DFT results

Crystal & Symmetry & System & Method & Remark & Mean electron mass [electron masses] \\
\hline
YZrNO$_2$ & I2$_1$2$_1$2$_1$ & at 4 GPa & DFT-HSE06 & - & 0.55 \\
O3-NaScO2 & R-3m & - & MVS & - & 1.14 \\
CaAg2S2 & P-3m1 & at 20 GPa & DFT-HSE06 & - & 0.24 \\
SrOsF6 & R-3m & - & SCAN+rVV10 & doubtful & 6.16 \\
copper lutetium telluride (CuLuTe$_2$) & R$\bar{3}$m & - & DFT-r2SCAN & - & 0.27 \\
Cs2Rb2KCuSb2 & R-3m & - & DFT-r2SCAN & - & 0.22 \\
Ga$_2$S$_2$Te & I4$_1$md & -2% isotropic strain within the (110) plane & DFT-r2SCAN & doubtful & 0.41 \\
Ga$_2$Al$_2$BP$_5$ & R3m & - & DFT-r2SCAN & - & 0.22 \\
CaMgS2 & Pmmn & - & DFT-PBEsol & - & 0.53 \\
La$_2$ZrN$_2$Se$_2$ & I4/mmm & - & DFT-PBEsol & doubtful & 0.24 \\
SiCl$_4$ (silicon tetrachloride) & I$\bar{4}$3m & at 1.5 GPa & PBEsol+D3(BJ) & - & 0.87 \\
magnesium mercury zinc telluride (MgHgZnTe$_3$) & Imm2 & +3.6% shear deformation between [010] and [001] & vdW-DF-C09 & - & 0.07 \\
H$_4$MnO$_2$Cl$_2$ & C2/m & +3% axial strain in the [001] direction & DFT-PBEsol & not the ground state; doubtful & 2.41 \\
AlSeCl$_7$ & P1 & - & r2SCAN+D3(BJ) & doubtful & 4.94 \\
AuInGeSe2S2 & C2 & +1.6% uniaxial strain along [100], other dimensions held & DFT-PBEsol & - & 0.10 \\
tetragonal barium molybdate & - & -1.5% axial strain in the [100] direction & DFT-PBEsol & doubtful & 2.40 \\
KH2PO3S & Cm & +3% biaxial strain in the (001) plane & DFT (LDA) & - & 0.44 \\
LiCd2AlTe4 & I-42m & - & DFT-PBEsol & - & 0.14 \\
C16H22S8 & P-1 & - & rVV10 & - & 1.60 \\
ordered Hg$_{0.2}$Mg$_{0.8}$S & I$\bar{4}$ & - & DFT-PBEsol & - & 0.26 \\
rhombohedral double perovskite Ba$_2$BiSbO$_6$ & - & - & DFT (LDA) & - & 0.36 \\
NaAs$_3$O$_4$I$_2$ & Amm2 & - & DFT-r2SCAN & - & 0.32 \\
cadmium cobalt aluminum oxide (CdCoAl$_4$O$_8$) & F$\bar{4}$3m & - & r2SCAN+rVV10 & - & 2.70 \\
Ge$_2$Bi$_2$S$_2$Te$_3$ & R3m & -0.8% isotropic strain within the (0001) plane & rev-vdW-DF2 & - & 0.22 \\
ordered MgTe$_{0.2}$Se$_{0.8}$ & Immm & -1% isotropic strain within the (100) plane & DFT-r2SCAN & doubtful & 0.28 \\
strontium lead tin telluride (SrPb$_2$SnTe$_4$) & P4/mmm & +1.5% shear deformation between [110] and [001] & DFT-HSE06 & - & 0.15 \\
lithium cadmium indium selenide (LiCdInSe$_3$) & Cm & +2% isotropic strain within the (010) plane & PBEsol+D3(BJ) & - & 0.14 \\
C$_{32}$H$_{22}$Br$_2$O$_2$ & P$\bar{1}$ & - & rVV10 & doubtful & 3.29 \\
CO$_2$ (carbon dioxide) & Pbcn & at 6 GPa & r2SCAN+D3(BJ) & - & 0.93 \\
PbAg$_2$GeO$_4$ & I222 & at 12 GPa & mTASK & - & 0.68 \\
yttrium bismuth selenide (Y$_4$Bi$_2$Se$_9$) & P$\bar{1}$ & - & HSE06+D3(BJ) & doubtful & 0.61 \\
Tl$_2$GeClBr$_5$ & I4mm & - & DFT-PBEsol & - & 0.23 \\